DFT results

When S substituting for O in BaB2GeO6 [R-3] (1 in 24) is calculated with RS-DDH, the calculated largest energy gap near the Fermi level is 6.348 eV and the calculated energy of the lowest unoccupied state relative to the highest occupied state is 6.348 eV.
When As substituting for P in BaThP2O8 [C2/c] (1 in 8) is calculated with r2SCAN+D3(BJ)-ATM (remark: doubtful: the cell isn't fully relaxed), the calculated largest energy gap near the Fermi level is 5.784 eV and the calculated energy of the lowest unoccupied state relative to the highest occupied state is 5.784 eV.